Calculated properties

Within TASK, oxygen vacancy near the a-La<sub>2</sub>O<sub>3</sub>/a-HfO<sub>2</sub> interface (0.5 Å into the a-HfO<sub>2</sub> from interface 1) (remark: one site in one model; a lower structure may be missing; the same calculation in HSE06 missed its lab check) is found to have a +2/+1 CTL referenced to the VBM of amorphous La<sub>2</sub>O<sub>3</sub> of 3.18 eV.

O-deficient site (V_O) with 2 H added, close to the a-La<sub>2</sub>O<sub>3</sub>/a-SiO<sub>2</sub> interface (1.6 Å into the a-SiO<sub>2</sub> from interface 1) was studied in TASK (remark: one site in one model; a metastable level in HSE06; the passivant doesn't stay bonded at the defect; the defect moves or rebonds away from this site; an unsure charge correction; its depth differs with its charge; the same calculation in HSE06 missed its lab check), where its +4/+2 CTL referenced to the VBM of amorphous La<sub>2</sub>O<sub>3</sub> equals 3.17 eV.